crystal, system, functional, "d(O_ads–Ir_surf), shortest [Å]", "d(C_ads–Ir_surf), shortest [Å]", largest O-C bond length inside the adsorbate [Å], internal O-H bond length of the adsorbate [Å]
COOH on CO/Ir(211) at a precoverage of 9.1 CO/nm², 1.09 nm² cell, rev-vdW-DF2, 2.15, 2.01, 1.32, 0.99